SbTeBr in No. 156 was studied in r2SCAN+D3(BJ), where its calculated band gap Eg equals 1.01 eV.